DFT results

r2SCAN+rVV10 gives C$_{8}$H$_{4}$Cr$_{2}$S$_{8}$P$_{2}$ in Cmce a hole effective mass m$_{h}$* harmonically averaged over directions of 1.290 m₀.